BiAsO4 (space group P21/c) by r2SCAN meta-GGA → mean on site force constant (Bi) 142 N/m, mean on site force constant (As) 753 N/m, mean on site force constant (O) 240 N/m
LaSiF7 (space group P21/c) by r2SCAN meta-GGA → mean on site force constant (La) 222 N/m, mean on site force constant (Si) 622 N/m, mean on site force constant (F) 165 N/m
Ca5Ta4O15 (space group P-3c1) by r2SCAN meta-GGA → mean on site force constant (Ca) 122 N/m, mean on site force constant (Ta) 544 N/m, mean on site force constant (O) 216 N/m
TbNi2Ge2 (space group I4/mmm) by r2SCAN meta-GGA → mean on site force constant (Tb) 96 N/m, mean on site force constant (Ni) 118 N/m, mean on site force constant (Ge) 170 N/m